[r2SCAN with a full core hole] a-InGaZnO4 (cooling rate 3 K/ps), O atom (neighbours Zn at 1.91 Å (which has 4 O), Ga at 1.92 Å (5 O), In at 2.13 Å (6 O)), defect-free, melt-quenched sample 2, broadened by 1 eV, energy scale aligned to the experimental peak of ZnO (remark: such values missed their lab check; a learned potential made the glass): onset of the O K-edge absorption (where the cross-section reaches 0.25 Mb) = 532.03 eV, centroid of the O K-edge absorption (over 528 to 548 eV) = 538.39 eV, peak energy of the O K-edge absorption (1st of 3 peaks) = 534.1 eV, peak energy of the O K-edge absorption (2nd of 3 peaks) = 537.4 eV, peak energy of the O K-edge absorption (3rd of 3 peaks) = 540.7 eV